Calculated properties

1. hydrolytic cleavage of the silicon–oxygen bond of the SiO$_{2}$ model compound Si(OSiH$_{3}$)$_{2}$F-OSiH$_{3}$ facilitated by aqueous H$_{3}$PO$_{4}$, microsolvated by 3 extra waters, 1 mol/L etchant, associative route: ωB97M-V/SMD//B3LYP-D4 (remark: this method missed its lab check) ΔE$_{el}$(separated reactants → adduct IM2) -8.1 kJ/mol